Crystal; Space group; Case; Functional; Remark; Result
a-Si3N4 with 4.3 NH2/nm² and 4.3 NH/nm²; -; reaction AlH3(NMe3) → AlH3* + NMe3 (AlH3(NMe3) = trihydrido(trimethylamine)aluminium), slab cell with a surface area of 1.16 nm²; r²SCAN+rVV10; "its edge-sharing tetrahedra may be unusually reactive; one patch of a glass that a learned potential made; the slab has a lower form"; Al–N bond length of the newly formed bond in the product 1.99 angstrom
ligand redistribution Pt(CH3)2(CO)2(g) + SiH2Cl2(g) → Pt(CH3)Cl(CO)2(g) + SiH2ClCH3(g); -; -; transition-state theory with Eckart tunneling on ωB97M-V//ωB97X-D3(BJ); "not checked against measurements; part of the path wasn't followed, so the barrier may be higher"; "base-10 logarithm of the high-pressure-limit probability of reaction per collision at 100 °C -29.7; base-10 logarithm of the high-pressure-limit probability of reaction per collision at 200 °C -24.8; base-10 logarithm of the high-pressure-limit probability of reaction per collision at 300 °C -21.6; base-10 logarithm of the high-pressure-limit probability of reaction per collision at 400 °C -19.3"
amorphous Al2O3 surface bearing 7.2 OH groups per nm²; -; "reaction C8H17S* → C8H16 + SH* at a full inhibitor layer of 1-octanethiol (bound by OctSH + OH* → C8H17S* + H2O; 4.5 per nm²), slab cell with a surface area of 1.11 nm²"; transition-state theory on r²SCAN+rVV10; "this method missed its lab check on layers' densities and losses; one patch of a glass that a learned potential made; the loss may only thin the layer; the slab has a lower form; with estimated vibrations"; "log10 of the net turnover frequency in s⁻¹ at 150 °C, neglecting competing reactions -11.9; log10 of the net turnover frequency in s⁻¹ at 250 °C, neglecting competing reactions -7.1; log10 of the net turnover frequency in s⁻¹ at 350 °C, neglecting competing reactions -3.7; log10 of the net turnover frequency in s⁻¹ at 450 °C, neglecting competing reactions -1.3"
layered hexagonal (held flat) ZnO with uncompensated vacancies on 4.17% of the O sites; -; stress-free, Zn48O46 cell; r²SCAN+rVV10; -; "CN_eff(Zn) 4.2; d_mean(Zn), bond length 2.022 angstrom; CN_eff(O) 4.4; d_mean(O), bond length 2.020 angstrom"
a free-standing (10-11) film of 6 cation layers cut from hexagonal (P-3m1) La2O3; -; indexed on a 3.9 × 3.9 × 6.1 Å cell, bare; r²SCAN+rVV10; not checked against measurements; "CN_eff (cation layer 1 from the surface, two-face average) 4.8; CN_eff (cation layer 2 from the surface, two-face average) 6.5; CN_eff (cation layer 3 from the surface, two-face average) 5.7"
aluminum nitride; -; substitutional Si on the N site; DD-RSH-CAM; -; "minimum Si–Al interatomic distance in charge state 0 2.23 angstrom; off-center displacement of Si (charge state 0) 0.11 angstrom; minimum Si–Al interatomic distance in charge state -1 2.20 angstrom; off-center displacement of Si (charge state -1) 0.02 angstrom"
the aqueous half-reaction [Pd(OH)3(H2O)3]⁺ + 2 e⁻ ⇌ [Pd(OH)3(H2O)]⁻ + 2 H2O; -; -; PBE0-D3(BJ)/SMD//B3LYP-D4 with no outer waters and a literature proton hydration energy; "the same calculation in ωB97M-V/SMD missed its lab check; the method's mean absolute error on like measurements is 0.38 V"; standard half-cell reduction potential versus SHE 1.11 V
dissociation of adsorbed CCHCH2CO into adsorbed CCHCHCO and H on Ru(0001); -; -; r²SCAN+rVV10//rev-vdW-DF2; not checked against measurements; reaction energy E_rxn, non-interacting separate adsorbates -0.55 eV
clean 2×1-reconstructed Si(001) surface; -; band of the antisymmetric deformation of GeH3 bonded to Si (2 modes per cell) at the reacting site after the step GeH4(g) → GeH3* + H* (at the two atoms of one dimer (bare Si and bare Si)), A_cell = 2.4 nm²; rev-vdW-DF2; the product may have lower forms; intensity-weighted band centre (harmonic) 847 cm⁻¹
amorphous In-Ga-Zn oxide (In:Ga:Zn = 4:2:3); -; nearest metal to an H on metal at an O vacancy holding one H (charge +1); LAK ΔSCF on r²SCAN geometries; "not checked against measurements; a learned potential made the glass"; 1σ spread of the In 3d core-level binding-energy shift over 7 sites where that atom is In 0.35 eV
amorphous InGaZnO_x (In/Ga/Zn molar ratio 10/1/1); -; "O atom (bonded to 4 In; 3.24 Å from the defect) at an O vacancy holding one H (charge -1; as H on metal; the missing O was bonded to 3 In; nearest metals In at 2.1 Å, In at 2.2 Å, In at 2.3 Å, In at 2.6 Å and In at 3.6 Å)"; r²SCAN; "not checked against measurements; a learned potential made the glass; it may ionize in a larger cell; metals trap two of the electrons, and in HSE06 such forms are almost never as stable as charge +1; without the cell's charged background, about 0.2 eV higher per unit of positive charge; with the core hole its sign may differ"; "ΔEB(O 1s, initial state) with respect to the pristine-film O average -0.26 eV; initial-state O 1s core-level binding energy shift relative to the same atom in the defect-free structure 0.07 eV"
aluminum phosphide; #216; 90-degree Shockley partial, Burgers vector 1/6⟨112⟩, line along ⟨110⟩, glide plane (111), core structure: glide set, with the double-period reconstruction, dipole array with cores 19 Å apart; dielectric-dependent r²SCAN hybrid on r²SCAN geometries; the same calculation in HSE06 missed its lab check; "highest occupied level relative to the bulk VBM, over both cores (bulk band gap 2.58 eV) 1.17 eV; lowest empty electronic level of the two cores, referenced to the bulk Ev (Eg,bulk = 2.58 eV) 2.44 eV"